Simulation summary

1. LaAg6Al6 (No. 12): r2SCAN+SOC density of states within about 0.4 eV of the Fermi level 0.299 states/eV per atom
2. Sc2ZrS3 (No. 194), neutral S interstitial (S(i)), 36-site supercell: HISS density of states within about 0.4 eV of the Fermi level 0.356 states/eV per atom
3. CoC4N6 (Pnnm), S substituting for N (next to 1 C), 1 in 24: r2SCAN+rVV10 (remark: doubtful: the cells may be in different spin or electronic states, so their differences needn't come from the stated change) net spin moment of the cell 7 μB, largest spin moment on one atom 2.505 μB
4. In3Al2N4As (R3m), (11-20) surface, 7.0 Å film: HSEsol (remark: doubtful: it includes the strain energy of another functional's geometry) surface energy 1.00 J/m²
5. BaMn2Ge2 (No. 139): SOGGA net magnetic moment 0.85 μB per atom
6. CaLa5Au6(001) surface (No. 71), 15.7 Å thin film: HSE06 calculated band gap 0.00 eV
7. In6GaN7 (No. 148), Y on the In site (Y(In)), 1 out of 12: PET-OMAD-S+D3(BJ) (machine-learned potential) substitution energy -4.17 eV
8. Ga6P3AsSb2 (P3m1), neutral Sb vacancy (site 2 of 2), 36-atom cell, from the pure elements: HSE06 (remark: doubtful: it includes the strain energy of another functional's geometry) formation energy 2.19 eV
9. TlFeSe2 (C2/m), (100) surface, 10.3 Å film: r2SCAN (remark: not the ground state; doubtful) density of states within about 0.2 eV of the Fermi level 0.712 states/eV per atom
10. hexagonal MnCoGe (No. 194), Zn on the Mn site (Zn(Mn)), 1 out of 12: BLYP density of states within about 0.4 eV of the Fermi level 0.823 states/eV per atom, spin polarisation near the Fermi level -19.07 %, net spin moment of the cell 34.97 μB, largest spin moment on one atom 2.925 μB
11. Y3PtAl3Ge2 (P-62m), (10-10) surface, 6.0 Å film: HSE06 density of states within about 0.2 eV of the Fermi level 0.252 states/eV per atom
12. Bi2Se2Te (No. 160), two-dimensional (2D) nanosheet, number of layers: 2: HISS mean electron effective mass 0.13 electron masses
13. MgBe2P2 (No. 164): PBEsol calculated band gap 0.57 eV
14. LaPt2Zn2 (No. 139), Ga on the Zn site (Ga(Zn)), with 10% gallium: PBEsol density of states within about 0.4 eV of the Fermi level 0.460 states/eV per atom
15. ReTe2 (No. 2): HSE12 calculated smallest direct gap 1.488 eV
16. ZrH2S2 (No. 12): BEEF-vdW calculated band gap 1.26 eV
17. Cs2InCl5 (No. 107), neutral Cl vacancy (V(Cl)) (1-fold site), 32-site supercell: DD-r2SCANH calculated gap between filled and empty levels 3.539 eV, net spin moment of the cell 1 μB, largest spin moment on one atom 0.379 μB
18. Mg2IrInO6 (No. 146), Ni on the Ir site (Ni(Ir)), 1 out of 4: PBEsol (remark: not the ground state) substitution energy 0.57 eV
19. SbAs3N4O4 (P1): PBEsol mean electronic relative permittivity 4.233, long-wavelength refractive index (mean over directions) 2.057
20. CsClF6 (No. 148): HSE06 (remark: doubtful) hole mass (harmonic mean over directions) 4.347 m_e
21. ScBiO4 (No. 65), Cd on the Sc site (Cd(Sc)), 1 out of 4: r2SCAN+rVV10 substitution energy 8.68 eV
22. Zr4GaSnN2 (No. 187), neutral Zr interstitial (Zr(i)), 32 atoms per supercell, pure elements as reference: optB88-vdW (remark: doubtful: it includes the strain energy of another functional's geometry) formation energy 2.21 eV
23. La6CN2O3 (No. 12), neutral La interstitial (La(i)), 36 atoms per supercell, pure elements as reference: r2SCAN formation energy 5.76 eV
24. SrCuSb (No. 129): r2SCAN volume 25.7 Å³ per atom